Calculated properties

Within PBEsol, neutral Vac_Al in rhombohedral Al2ZnPdSc4 (R-3m, rhombohedral) (32-atom cell) is found to have a density of states within about 0.4 eV of the Fermi level of 0.760 states/eV per atom. Ta2Mo2S5Se3 (P3m1) was studied in MVS, where its density of states within about 0.4 eV of the Fermi level equals 0.338 states/eV per atom. Within r2SCAN+D3(BJ)-ATM+SOC, Nb substituting for Mo (site 3 of 5) in W3Mo5 (Pmm2) (1 in 20) is found to have a density of states within about 0.4 eV of the Fermi level of 0.498 states/eV per atom. Sn_V in tetragonal Cr3V2 (I4/mmm, tetragonal) (1 in 10) was studied in rev-vdW-DF2, where its density of states within about 0.4 eV of the Fermi level equals 0.902 states/eV per atom. Rh substituting for Co in MgTaRuCo (F-43m) (1 in 8) was studied in HISS, where its density of states within about 0.4 eV of the Fermi level equals 0.063 states/eV per atom. tetragonal Au2Ag2GeSb3 (P4/mmm, tetragonal) was studied in TPSS, where its density of states within about 0.4 eV of the Fermi level equals 0.480 states/eV per atom. Within r2SCAN+rVV10+SOC, La_Ta (6-fold site) in epsilon-tantalum mononitride (P-62m, hexagonal) (1 in 18) is found to have a density of states within about 0.4 eV of the Fermi level of 0.132 states/eV per atom. monoclinic GaCo4CaSrB3 (C2, monoclinic) was studied in HSE06, where its density of states within about 0.4 eV of the Fermi level equals 0.142 states/eV per atom. Within r2SCAN+rVV10+SOC, Mg_Sn in A15 SnTa3 (1 in 8) is found to have a density of states within about 0.4 eV of the Fermi level of 1.010 states/eV per atom. NiAgS4 (P2/c) was studied in AM05, where its density of states within about 0.4 eV of the Fermi level equals 0.578 states/eV per atom. Within PBEsol, Hf substituting for Ta in Zr3Ta2C5 (C2/m) (1 in 6) is found to have a density of states within about 0.4 eV of the Fermi level of 0.248 states/eV per atom. cubic BiAuAs (P213, cubic) was studied in PBEsol, where its density of states within about 0.4 eV of the Fermi level equals 0.430 states/eV per atom. tetragonal In4PtPdZr2 (P4/mmm, tetragonal) was studied in r2SCAN, where its density of states within about 0.4 eV of the Fermi level equals 0.421 states/eV per atom and its energy of mixing from ZrPdIn2 and ZrPtIn2 in the P4/mmm structure equals -7.377 meV/atom. Within PBEsol, hexagonal RuMoNbC (P-6m2, hexagonal) is found to have a density of states within about 0.4 eV of the Fermi level of 0.608 states/eV per atom. triclinic PtPdY3La2 (P-1, triclinic) was studied in r2SCAN, where its density of states within about 0.4 eV of the Fermi level equals 1.122 states/eV per atom and its energy of mixing from La2Y3Pt2 and La2Y3Pd2 in the C2/m structure equals -0.589 meV/atom. Within optPBE-vdW, Ti_Hf (site 2 of 2) in hexagonal Hf3BaN4 (P63/mmc, hexagonal) (1 in 18) is found to have a density of states within about 0.4 eV of the Fermi level of 0.282 states/eV per atom.